Computed values

[r²SCAN+D3(BJ)-ATM] Li2TeCl6 [P-31m], 2D slab, 1-layer: E_vac − E_VBM = 7.6 eV
[r²SCAN] NaAgIn2Te4 [I-42m]: mean atomic volume = 36 A^3/atom
[HSE06] In2AsSb [P4/nmm] (remark: doubtful: it includes the strain energy of another functional's geometry): ΔE_f = 0.0 eV/atom
[HSE06] Be2Pr2GeO7(100) surface [P-42_1m], 3.8 Å thin film (remark: not the ground state): electron affinity χ = 1.6 eV